DFT-PBEsol run on BeCd3S4 (beryllium cadmium sulfide) [P-43m], tellurium at the sulfur position (Te_S), 1-in-16 replacement finished: substitution energy = 1.03 eV
r2SCAN+SOC run on Ti4AuAsN2 [P-6m2], tin at the arsenic position (Sn_As), 1-in-4 replacement finished: substitution energy = 1.86 eV
DFT-PBEsol run on MgFeBi2O6 (magnesium iron bismuth oxide) [R3], tin at the bismuth position (Sn_Bi) (site 2 of 2), 1-in-8 replacement (remark: doubtful: the cells may differ in a second way, such as a distortion that only some of them made, so their differences needn't come from the stated change) finished: substitution energy = 0.09 eV
DFT (r2SCAN) run on In-Al compound In5Al [Fmmm], germanium at the aluminum position (Ge_Al), 1-in-4 replacement (remark: doubtful: the cells may differ in a second way, such as a distortion that only some of them made, so their differences needn't come from the stated change) finished: substitution energy = 0.22 eV
DFT-PBEsol run on HfTaC2 (hafnium tantalum carbide) [R-3m], titanium at the tantalum position (Ti_Ta), 1-in-7 replacement finished: substitution energy = -0.41 eV
DFT (LDA) run on ε-indium monoselenide, yttrium at the indium position (Y_In) (site 2 of 2), 1-in-16 replacement finished: substitution energy = -1.26 eV
DFT-PBEsol run on hP12-tungsten diboride, silver at the tungsten position (Ag_W), 1-in-16 replacement finished: substitution energy = 3.69 eV
MACE-MPA-0 (machine-learned potential) run on Hf-Co-Al compound Hf2CoAl8 [P4/mmm], titanium at the hafnium position (Ti_Hf), 1-in-8 replacement finished: substitution energy = 0.03 eV
DFT-PBEsol run on Mo6CoAg [Pm-3], In substituting for Ag, 1 in 4 finished: substitution energy = -0.64 eV
DFT (r2SCAN) run on Ba-Mg-Bi compound Ba2MgBi2 [C2/c], sodium at the magnesium position (Na_Mg), 1-in-6 replacement finished: substitution energy = 0.69 eV
DFT (r2SCAN) run on stannite-type copper zinc silicon selenide, indium at the zinc position (In_Zn), 1-in-4 replacement finished: substitution energy = 1.30 eV
DFT (r2SCAN) run on YBiO2I2, selenium at the iodine position (Se_I) (next to 1 Bi, 4 I, 4 O and 4 Y) in a sheet, 1-in-8 replacement finished: substitution energy = 1.88 eV